Calculated properties

[PBEsol] TiSiC₂ in R3m, #160, (0001) in-plane biaxial strain of +0.75%: strain energy = 1.580 meV per atom, ⟨σ∥⟩ (tension positive) = 2.952 GPa
[PET-MAD-S 1.6 (machine-learned potential)] tantalum tungsten molybdenum nitride (TaWMoN₃) in R3, #146, (0001) in-plane biaxial strain of +3%: strain energy = 32.10 meV per atom, ⟨σ∥⟩ (tension positive) = 16.29 GPa
[PBEsol] Pb4S2SeTe in Cmmm, +2% uniaxial strain along [010], other dimensions held: strain energy = 4.358 meV per atom, σ_uniaxial (tensile > 0) = 2.401 GPa
[PET-OMAD-S (machine-learned potential)] Ga3AlO6 in R3, +0.8% biaxial strain in the (0001) plane: strain energy = 1.717 meV per atom, ⟨σ∥⟩ (tension positive) = 3.589 GPa